Crystal	System	Theory	Remark	Result
bismuth-doped TiO2 anatase (2 Bi in place of titanium and 1 vacant oxygen site in 8 formula units)	lowest arrangement found, stress-free, space group P-1, the ideal anatase cell's axes a ≤ b	PBEsol on r2SCAN+rVV10 geometries	not checked against measurements; the anatase cell is probably only metastable	mean Born effective charge Z*_aa of O -2.75 e; mean O BEC along b -3.02 e; site-averaged BEC of O along c -2.81 e
RP Ba2ZrO4	(001) film at +2% biaxial strain, space group P42/ncm, the ideal Ruddlesden-Popper cell's axes a ≤ b	PBEsol on r2SCAN+rVV10 geometries	not checked against measurements	mean Born effective charge Z*_aa of O -2.70 e; mean O BEC along b -2.70 e; site-averaged BEC of O along c -2.85 e
Sc-substituted anatase TiO2 with 4 Sc on the Ti sublattice and 2 vacancies on the O sublattice per 8 f.u.	lowest arrangement found, stress-free, space group C2/m, the ideal anatase cell's axes a ≤ b	PBEsol on r2SCAN+rVV10 geometries	not checked against measurements; the anatase cell is partly reconstructed	mean Born effective charge Z*_aa of O -2.41 e; mean O BEC along b -2.54 e; site-averaged BEC of O along c -2.70 e
rutile cell of 12 TiO2 formula units with 2 Ti replaced with Bi and 1 O atom removed	lowest arrangement found, stress-free, space group Pm, the ideal rutile cell's axes a ≤ b	PBEsol on r2SCAN+rVV10 geometries	not checked against measurements; the rutile cell is partly reconstructed; the rutile cell can't hold a distortion that may lower it; its symmetry isn't settled	mean Born effective charge Z*_aa of O -2.85 e; mean O BEC along b -2.85 e; site-averaged BEC of O along c -3.15 e
superlattice built from repeated rutile TiO2/SiO2 (110) bilayers	2 and 1 cation planes in turn, stress-free, space group Cmcm, the ideal rutile cell's axes a ≤ b	PBEsol on r2SCAN+rVV10 geometries	not checked against measurements; functionals give different space groups; one mode may be slightly unstable	mean Born effective charge Z*_aa of O -2.62 e; mean O BEC along b -2.62 e; site-averaged BEC of O along c -3.26 e
a (100) superlattice of rutile TiO2 and SnO2	3 and 3 cation planes in turn, stress-free, space group P2, the ideal rutile cell's axes	PBEsol on r2SCAN+rVV10 geometries	not checked against measurements	mean Born effective charge Z*_aa of O -2.45 e; mean O BEC along b -2.58 e; site-averaged BEC of O along c -2.78 e
Nd-substituted rutile TiO2 with interstitial hydrogen (8-f.u. supercell, 1 Nd_Ti, 1 H_i)	lowest arrangement found, stress-free, space group P1, the ideal rutile cell's axes a ≤ b	PBEsol on r2SCAN+rVV10 geometries	not checked against measurements; the rutile cell is partly reconstructed	mean Born effective charge Z*_aa of O -2.68 e; mean O BEC along b -2.65 e; site-averaged BEC of O along c -3.15 e; mean Born effective charge Z*_aa of H 0.90 e; mean H BEC along b 0.41 e; site-averaged BEC of H along c 0.31 e
perovskite SrTiO3 with 1 Ga for Ti and 1 Ta for Ti in 8 formula units	lowest arrangement found, stress-free, space group R3, pseudocubic axes a ≤ b ≤ c	PBEsol on r2SCAN+rVV10 geometries	not checked against measurements	mean Born effective charge Z*_aa of O -3.07 e; mean O BEC along b -3.07 e; site-averaged BEC of O along c -3.07 e
TiO2 in the anatase structure with Ti-site substitution of 1 Zr per 8 f.u.	(001) film at 0% biaxial strain, space group P-42m, the ideal anatase cell's axes a ≤ b	PBEsol on r2SCAN+rVV10 geometries	not checked against measurements	mean Born effective charge Z*_aa of O -3.21 e; mean O BEC along b -3.21 e; site-averaged BEC of O along c -2.80 e
perovskite-type PbZrO3	stress-free, space group R3c, pseudocubic axes a ≤ b ≤ c	PBEsol on r2SCAN+rVV10 geometries	not checked against measurements	mean Born effective charge Z*_aa of O -3.09 e; mean O BEC along b -3.09 e; site-averaged BEC of O along c -3.09 e
perovskite SrTiO3 with 1 Ti for Sr and 1 Sr vacancy in 4 formula units	lowest arrangement found, stress-free, space group P1, pseudocubic axes a ≤ b ≤ c	PBEsol on r2SCAN+rVV10 geometries	not checked against measurements	mean Born effective charge Z*_aa of O -2.79 e; mean O BEC along b -2.73 e; site-averaged BEC of O along c -2.44 e
a (101) superlattice of rutile TiO2 and SiO2	1 and 3 cation planes in turn, stress-free, space group P21, the ideal rutile cell's axes	PBEsol on r2SCAN+rVV10 geometries	not checked against measurements	mean Born effective charge Z*_aa of O -2.22 e; mean O BEC along b -2.24 e; site-averaged BEC of O along c -2.37 e